First-principles data

compound  space group  functional  result
Hf<sub>2</sub>ZrNiPt<sub>2</sub>Al<sub>3</sub>  #38  DFT (r2SCAN)  number of electrons in occupied 5d states per Pt atom 8.8; occupied Pt 5d band center relative to the Fermi level -4.45 eV; number of electrons in occupied 3p states per Al atom 2.4; occupied Al 3p band center relative to the Fermi level -3.35 eV
Rb<sub>4</sub>AuI<sub>2</sub>Br  #10  r²SCAN+rVV10  number of electrons in occupied 4p states per Br atom 5.8; centre of gravity of the occupied Br 4p states with respect to the top of the valence band -1.37 eV
C<sub>16</sub>H<sub>10</sub>N<sub>4</sub>O<sub>4</sub>  #2  r²SCAN+rVV10  number of electrons in occupied 2p states per C atom 2.6; centre of gravity of the occupied C 2p states with respect to the top of the valence band -4.69 eV; number of electrons in occupied 1s states per H atom 0.7; centre of gravity of the occupied H 1s states with respect to the top of the valence band -4.96 eV; number of electrons in occupied 2p states per O atom 4.4; centre of gravity of the occupied O 2p states with respect to the top of the valence band -3.12 eV
CaMg<sub>2</sub>Ni  #63  DFT (r2SCAN)  number of electrons in occupied 3d states per Ni atom 9.2; occupied Ni 3d band center relative to the Fermi level -1.40 eV
K<sub>2</sub>SeBr<sub>6</sub>  #128  r²SCAN+rVV10  number of electrons in occupied 3p states per K atom 6.0; centre of gravity of the occupied K 3p states with respect to the top of the valence band -12.22 eV; number of electrons in occupied 4p states per Se atom 3.2; number of electrons in occupied 4p states per Br atom 5.4; centre of gravity of the occupied Br 4p states with respect to the top of the valence band -1.36 eV
C<sub>15</sub>H<sub>11</sub>ClLiN<sub>3</sub>O<sub>4</sub>  #2  r²SCAN+rVV10  number of electrons in occupied 2p states per C atom 2.8; centre of gravity of the occupied C 2p states with respect to the top of the valence band -4.89 eV; number of electrons in occupied 2p states per O atom 4.7; centre of gravity of the occupied O 2p states with respect to the top of the valence band -3.63 eV; number of electrons in occupied 2p states per N atom 3.6; centre of gravity of the occupied N 2p states with respect to the top of the valence band -3.51 eV
YBiO<sub>3</sub>  #62  DFT (r2SCAN)  number of electrons in occupied 2p states per O atom 5.0; centre of gravity of the occupied O 2p states with respect to the top of the valence band -2.46 eV
Ba<sub>2</sub>AmS<sub>6</sub>  #137  r²SCAN+rVV10  number of electrons in occupied 5p states per Ba atom 6.0; centre of gravity of the occupied Ba 5p states with respect to the top of the valence band -12.54 eV; number of electrons in occupied 6d states per Am atom 2.4; number of electrons in occupied 5f states per Am atom 6.3; centre of gravity of the occupied Am 5f states with respect to the top of the valence band -1.26 eV; number of electrons in occupied 3p states per S atom 4.6
BaAu<sub>2</sub>GeSe<sub>2</sub>S<sub>2</sub>  #5  r²SCAN+rVV10  number of electrons in occupied 4p states per Ge atom 2.2; number of electrons in occupied 4p states per Se atom 4.7; centre of gravity of the occupied Se 4p states with respect to the top of the valence band -3.35 eV; number of electrons in occupied 3p states per S atom 4.8; centre of gravity of the occupied S 3p states with respect to the top of the valence band -3.67 eV
Ca<sub>3</sub>SbAs  #64  r²SCAN+rVV10  number of electrons in occupied 4p states per As atom 5.0; centre of gravity of the occupied As 4p states with respect to the top of the valence band -1.65 eV
Sr<sub>2</sub>Pt<sub>4</sub>GeSb<sub>3</sub>  #115  DFT (r2SCAN)  number of electrons in occupied 5d states per Pt atom 9.2; occupied Pt 5d band center relative to the Fermi level -3.61 eV; number of electrons in occupied 4s states per Ge atom 1.7; occupied Ge 4s band center relative to the Fermi level -8.48 eV; number of electrons in occupied 4p states per Ge atom 2.9; occupied Ge 4p band center relative to the Fermi level -3.42 eV
TaNbCAs  #186  DFT (r2SCAN)  number of electrons in occupied 4s states per As atom 1.5; occupied As 4s band center relative to the Fermi level -12.19 eV; number of electrons in occupied 4p states per As atom 3.6; occupied As 4p band center relative to the Fermi level -4.26 eV
V<sub>2</sub>PdPt  #123  DFT (r2SCAN)  number of electrons in occupied 3d states per V atom 3.8; occupied V 3d band center relative to the Fermi level -1.75 eV; number of electrons in occupied 4d states per Pd atom 9.2; occupied Pd 4d band center relative to the Fermi level -3.99 eV; number of electrons in occupied 5d states per Pt atom 8.9; occupied Pt 5d band center relative to the Fermi level -4.19 eV
FePd<sub>2</sub>Cu<sub>2</sub>  #12  DFT (r2SCAN)  number of electrons in occupied 3d states per Fe atom 6.5; occupied Fe 3d band center relative to the Fermi level -3.72 eV; number of electrons in occupied 4d states per Pd atom 9.4; occupied Pd 4d band center relative to the Fermi level -3.24 eV; number of electrons in occupied 3d states per Cu atom 9.8; occupied Cu 3d band center relative to the Fermi level -2.70 eV
Fe<sub>4</sub>Pd<sub>4</sub>Pt  #139  DFT (r2SCAN)  number of electrons in occupied 3d states per Fe atom 6.5; occupied Fe 3d band center relative to the Fermi level -3.57 eV; number of electrons in occupied 4d states per Pd atom 9.3; occupied Pd 4d band center relative to the Fermi level -3.42 eV; number of electrons in occupied 5d states per Pt atom 9.1; occupied Pt 5d band center relative to the Fermi level -3.47 eV
Sc<sub>4</sub>Ni<sub>2</sub>In<sub>5</sub>  #10  DFT (r2SCAN)  number of electrons in occupied 3d states per Sc atom 1.9; occupied Sc 3d band center relative to the Fermi level -1.83 eV; number of electrons in occupied 3d states per Ni atom 8.8; occupied Ni 3d band center relative to the Fermi level -2.13 eV; number of electrons in occupied 5s states per In atom 1.2; occupied In 5s band center relative to the Fermi level -5.71 eV